Computed values

crystal; symmetry; system; theory; remark; result
Fm-3m Al(110) on I4/mmm Gd2BiO2(101); -; -; r2SCAN+rVV10; -; "work of separation W_sep 1.16 J m⁻²; d_min (film–substrate) 1.79 Å; Φ(film) − Φ(substrate) 2.11 eV"
orthorhombic indium vanadate (001)/monoclinic zinc pyrovanadate (110) heterojunction; -; -; r2SCAN+rVV10 with HSE06 band edges; -; "E_v(film) - E_v(substrate) -0.625 eV; E_c(film) - E_c(substrate) 0.572 eV"
P63/mmc MoSe2(0001) on P63mc MgTe(10-10); -; -; r2SCAN+rVV10 with HSE06 band edges; -; "E_v(film) - E_v(substrate) 0.343 eV; E_c(film) - E_c(substrate) -1.37 eV"
cubic sodium fluoride (100)/tetragonal Ba2ZrO4(001) interface; -; -; r2SCAN+rVV10; -; "work of separation W_sep 0.459 J m⁻²; d_min (film–substrate) 2.38 Å; dipole potential step across the interface 0.113 eV"
bcc tungsten(100)/cubic hafnium carbide (100) interface, lattice match 2; -; -; r2SCAN+rVV10; -; "work of separation W_sep 6.15 J m⁻²; d_min (film–substrate) 2.07 Å; Φ(film) − Φ(substrate) 0.0297 eV"
zircon-type hafnium silicate (100)/rhombohedral aluminum carbide (0001) heterojunction; -; -; r2SCAN+rVV10 with HSE06 band edges; -; "E_v(film) - E_v(substrate) -4.93 eV; E_c(film) - E_c(substrate) 0.219 eV"
cadmium selenide/CdMgSe (Cd fraction 0.3125) heterojunction grown on InP(001); -; -; HSE06+SOC; -; "E_c(second layer) - E_c(first layer) 0.847 eV; E_v(first layer) - E_v(second layer) 0.543 eV; calculated band gap E_g of the first layer 1.30 eV; calculated band gap E_g of the second layer 2.69 eV"
Fd-3m MgCu2(110) on Pm-3m BaSnO3(110); -; -; r2SCAN+rVV10; this method failed a lab check: work of separation; work of separation W_sep 2.13 J m⁻²
cubic vanadium nitride (100)/orthorhombic chromium monoboride (111) interface, lattice match 3; -; -; r2SCAN+rVV10; -; "work of separation W_sep 2.18 J m⁻²; d_min (film–substrate) 2.00 Å; Φ(film) − Φ(substrate) -1.32 eV"
RuPtBe2; Fm-3m; -; r²SCAN; -; net magnetic moment μ 0.00 μ_B/atom
tetragonal cadmium silicon arsenide (101) with a fcc gold(110) overlayer; -; -; r2SCAN+rVV10 with HSE06 band edges; this method failed a lab check: a barrier's change between two metals on one substrate; "barrier height Φ_Bn 0.981 eV; barrier height Φ_Bp 0.472 eV"
Na2FeAlO4 (sodium iron aluminum oxide); P4_1, #76; -; r2SCANh; -; calculated bandgap energy 4.37 eV
titanium dioxide (101) (P4_2/mnm)/trigonal calcium metaantimonate (10-11) heterojunction; -; -; r2SCAN+rVV10 with HSE06 band edges; -; "E_v(film) - E_v(substrate) 1.31 eV; E_c(film) - E_c(substrate) -0.123 eV"
hexagonal molybdenum diselenide (0001)/β-TeO3(0001) heterojunction; -; -; r2SCAN+rVV10 with HSE06 band edges; -; "E_v(film) - E_v(substrate) 3.02 eV; E_c(film) - E_c(substrate) 1.28 eV"
Li3Ga2BTe2S4; I-42d, #122; -; r²SCAN; -; "shear modulus G 24 GPa; modulus of elasticity 60 GPa"
hexagonal aluminum nitride (11-20) with a cubic TbHg(110) overlayer; -; -; r2SCAN+rVV10 with HSE06 band edges; "this method failed a lab check: a barrier's change between two metals on one substrate; 4f levels left out"; "barrier height Φ_Bn 2.65 eV; barrier height Φ_Bp 3.00 eV"
hexagonal lanthanum(0001)/tetragonal pentamolybdenum trisilicide (110) interface; -; -; r2SCAN+rVV10; -; "work of separation W_sep 3.07 J m⁻²; d_min (film–substrate) 2.83 Å; Φ(film) − Φ(substrate) -1.17 eV"
tetragonal lanthanum oxychloride (001)/tetragonal thorium oxyselenide (001) interface; -; -; r2SCAN+rVV10; -; "work of separation W_sep 0.805 J m⁻²; d_min (film–substrate) 3.14 Å; dipole potential step across the interface -0.371 eV"
cubic cadmium telluride (110)/cubic magnesium stannide (110) interface; -; -; r2SCAN+rVV10; -; "work of separation W_sep 1.06 J m⁻²; d_min (film–substrate) 2.80 Å; dipole potential step across the interface 0.160 eV"
platinum(001) bonded to lithium fluoride (001); -; -; r2SCAN+rVV10; this method failed a lab check: a work of adhesion's change between two substrates; "work of separation W_sep 0.470 J m⁻²; interfacial work of adhesion (bounded above by 2γ of the metal) 0.470 J m⁻²; wetting angle θ 144 degrees"
Fm-3m MgS(100) on P21/c TaON(100); -; -; r2SCAN+rVV10; -; "work of separation W_sep 1.16 J m⁻²; d_min (film–substrate) 1.99 Å; dipole potential step across the interface -1.43 eV"
tetragonal AlGaAs2(100) [zincblende (110)]/tetragonal Ga2AsP(100) [zincblende (110)] interface; -; -; r2SCAN+rVV10; -; "work of separation W_sep 2.07 J m⁻²; d_min (film–substrate) 2.37 Å; dipole potential step across the interface -0.106 eV"
Ta3Re3Co2B (tantalum rhenium cobalt boride); P-62m, #189; (21-30) facet; r²SCAN; -; specific surface energy 3.13 J m⁻²
cubic sodium chloride (110)/rhombohedral lanthanum aluminate (11-20) interface, lattice match 3; -; -; r2SCAN+rVV10; -; "work of separation W_sep 1.01 J m⁻²; d_min (film–substrate) 2.42 Å; dipole potential step across the interface 0.164 eV"